First-principles data

r2SCAN+rVV10 predicts that a self-trapped hole (STH) in triclinic C8H13CdCl2N5O4 (space group P-1) has an energy gain of the trapped state over the delocalized state of 0.51 eV, a trap level above the valence band edge of 1.13 eV and a strain energy of the distorted lattice of 0.62 eV.

r2SCAN gives a self-trapped hole (STH) in orthorhombic Ag2 Hg1 S4 Si1 (space group Pmn21) (remark: no self-trapped carrier was found) an energy gain of the trapped state over the delocalized state of 0.00 eV.

r2SCAN predicts that a self-trapped hole (STH) in orthorhombic B1 O3 Pr1 (space group Pnma) has an energy gain of the trapped state over the delocalized state of 0.58 eV, a trap level above the valence band edge of 1.83 eV and a strain energy of the distorted lattice of 1.25 eV.

r2SCAN gives a self-trapped electron polaron in rhombohedral O6 Sr3 W1 (space group R-3) an energy gain of the trapped state over the delocalized state of 0.57 eV, a level position below the CBM of 1.48 eV and a strain energy of the distorted lattice of 0.91 eV.

r2SCAN gives a self-trapped electron polaron in cristobalite-type BAsO4 an energy gain of the trapped state over the delocalized state of 1.21 eV, a level position below the CBM of 3.31 eV, a strain energy of the distorted lattice of 2.10 eV and an activation energy for hopping of 0.82 eV.

r2SCAN predicts that a self-trapped hole (STH) in monoclinic Be1 Cu1 Ga1 Se3 (space group Cm) (remark: no self-trapped carrier was found) has an energy gain of the trapped state over the delocalized state of 0.00 eV.

r2SCAN gives a self-trapped hole in MgP4 (space group P21/c) (remark: no self-trapped carrier was found) an energy gain of the trapped state over the delocalized state of 0.00 eV.

r2SCAN gives a self-trapped hole in Ga2SbP (space group I-42d) (remark: no self-trapped carrier was found) an energy gain of the trapped state over the delocalized state of 0.00 eV.

r2SCAN gives a self-trapped hole (STH) in trigonal YOF an energy gain of the trapped state over the delocalized state of 0.97 eV, a trap level above the valence band edge of 2.65 eV, a strain energy of the distorted lattice of 1.68 eV and an activation energy for hopping of 0.15 eV.

r2SCAN+rVV10 predicts that a self-trapped hole in BiSbTe3 (space group R3m) (remark: no self-trapped carrier was found) has an energy gain of the trapped state over the delocalized state of 0.00 eV.

r2SCAN+rVV10 gives a self-trapped hole in Nb2Se9 (space group P-1) an energy gain of the trapped state over the delocalized state of 0.09 eV, a trap level above the valence band edge of 0.33 eV and a strain energy of the distorted lattice of 0.24 eV.

r2SCAN predicts that a self-trapped hole (STH) in orthorhombic F7 K1 Sc2 (space group Cmmm) has an energy gain of the trapped state over the delocalized state of 1.97 eV, a trap level above the valence band edge of 4.61 eV and a strain energy of the distorted lattice of 2.64 eV.